Computed values

- amorphous HfO₂ surface with an OH density of 6.7 nm⁻², reaction CoCp(CO)2 → Co(CO)2* + C5H5* (CoCp(CO)2 = dicarbonyl(cyclopentadienyl)cobalt), cell footprint 1.19 nm²: r2SCAN+rVV10 (remark: this method missed its lab check on barriers; a lower path may exist; one patch of a glass that a learned potential made; the saddle may be that of another motion) barrier height measured from the adsorbed state 2.29 eV, transition-state energy referenced to the reactants at infinite separation 1.28 eV
- TiN(111) ending in a complete oxygen layer at the would-be nitrogen sites, with every third O atom bonded to H, reaction O-H* + Hf(OiPr)4 → O-Hf(OiPr)3* + iPrOH (Hf(OiPr)4 = tetraisopropoxohafnium), cell footprint 1.62 nm²: rev-vdW-DF2//r2SCAN+rVV10 (remark: r2SCAN+rVV10 missed its lab check on barriers; a lower path may exist) barrier height measured from the adsorbed state 0.11 eV, transition-state energy referenced to the reactants at infinite separation -2.41 eV